Calculated properties

We ran rev-vdW-DF2//r2SCAN+rVV10 on 1,2-ethanedithiol adsorbed on methylated a-SiO2 representing SiOCH, with surface densities of 2.8 nm⁻² for Si-CH3 and 1.4 nm⁻² for OH (in-plane cell area 1.45 nm²) (remark: not checked against measurements; one patch of a glass that a learned potential made; the slab may have a lower form) and found that its adsorption energy of the intact molecule, negative when bound is -0.78 eV.
We ran HSE06 on r2SCAN geometries on an O atom (bonded to 1 Ga and 2 Zn; 3.93 Å from the defect) at an O vacancy (charge +2; the missing O was bonded to 3 In and 1 Ga; nearest metals Ga at 2.1 Å, In at 2.3 Å, In at 2.4 Å, In at 2.5 Å and Zn at 3.1 Å) in InGaZnO4 (amorphous) (remark: such values missed their lab check; a learned potential made the glass; includes a lasting rearrangement of the glass) and found that its ¹⁷O C_Q is -2.73 MHz.